Calculated properties

Formula; Symmetry; System; Theory; Remark; Result
CdI2-type hafnium(IV) telluride; -; -; HSE06+D3(BJ); -; calculated E_g 0.0 eV
GaAlN2; P4/mmm; +3% uniaxial strain along [100]; PBEsol; -; total (electronic + ionic) dielectric constant 39
Pt4VMnTi2; Cmmm; -; SevenNet-l3i5 (machine-learned potential); -; "G_Hill 63.16 GPa; Young's modulus (Voigt–Reuss–Hill average) 169.8 GPa; VRH Poisson's ratio 0.344; longitudinal sound velocity v_l (polycrystalline) 4.429 km/s; v_t (polycrystal) 2.160 km/s; elastic Debye temperature θ_D 292.6 K"
WMoRu4Ir2; Amm2; -; LDA; -; DOS within ~0.2 eV of E_F 0.650 states/eV per atom
AgCuBr2; P-4m2; -; r2SCAN; doubtful: the cell and its end members may not have kept one structure; enthalpy of mixing ΔH_mix from the F-43m end members CuBr and AgBr 5.200 meV/atom
Ti3S5Se; Cm; -; PBEsol+DMFT; -; "highest long-lived on-site d-electron moment in the paramagnetic (PM) phase 0.000 μ_B; max. instantaneous d moment 1.456 μ_B; quasi-particle mass in units of the bare band mass 1.021"
InRu3SiGe; I4/mmm; -; r2SCAN; -; "stiffness matrix element C33 288.8 GPa; stiffness matrix element C44 41.06 GPa; VRH Poisson's ratio 0.359; longitudinal sound velocity v_l (polycrystalline) 5.486 km/s; v_t (polycrystal) 2.573 km/s; elastic Debye temperature θ_D 356.6 K"
Cr2W; Fmmm; -; BEEF-vdW; -; DOS within ~0.4 eV of E_F 0.750 states/eV per atom
Ti3WO8; Immm; -; r2SCAN+D3(BJ)-ATM; -; atomic volume 11 A^3/atom
NiRuSi2; Cm; -; PBEsol; -; atomic volume 12 A^3/atom
Fe5Zr; F-43m; -; r2SCAN+rVV10; -; atomic volume 13 A^3/atom
BaCsSbBr6; P312; -; PBEsol; without LO-TO splitting; highest phonon wavenumber at q = 0 (without LO–TO splitting) 161 1/cm
InSbSSe2; P3m1; -; optPBE-vdW; -; E_form -0.4 eV atom⁻¹
V3Te4; P63/m; -; vdW-DF3-opt2; -; DOS within ~0.4 eV of E_F 0.744 states/eV per atom
isoferroplatinum (Pt3Fe); -; -; HSE12; not the ground state; calculated E_g 0.0 eV
RuAu3; Pm-3m; -; PBEsol+DMFT; -; "highest long-lived on-site d-electron moment in the paramagnetic (PM) phase 0.882 μ_B; max. instantaneous d moment 1.748 μ_B; quasi-particle mass in units of the bare band mass 1.593"
BaSe2Te; Cc; -; LDA; without LO-TO splitting; highest phonon wavenumber at q = 0 (without LO–TO splitting) 189 1/cm
ZrSiCSn; P3m1; -; HSE06; without LO-TO splitting; highest phonon wavenumber at q = 0 (without LO–TO splitting) 873 1/cm
Zn2HgS2Te; Imm2; -; PET-MAD-S 1.6 (machine-learned potential); without LO-TO splitting; highest phonon wavenumber at q = 0 (without LO–TO splitting) 285 1/cm
AuRaOF; P4/nmm; -; r2SCAN; -; minimum optical phonon frequency ω_min at the Γ point (imaginary modes negative) -218.7 1/cm
InAlSe2Te; Cm; -; r2SCAN+rVV10; -; E_form -0.6 eV atom⁻¹
Ru2Mo; I4/mmm; -; rev-vdW-DF2; -; "DOS within ~0.2 eV of E_F 1.267 states/eV per atom; average Fermi velocity 4.381 10⁵ m/s"
V3Ta2MoC3; P3m1; -; HSE06; -; DOS within ~0.2 eV of E_F 0.335 states/eV per atom
copper(I) chromite; Cmcm; +3% uniaxial strain along [100], other dimensions held; PBEsol; -; "average nearest-neighbour interatomic distance 1.877 Å; smallest first-neighbour distance of copper 1.844 Å; distance from copper to the furthest atom in its first coordination sphere 1.844 Å"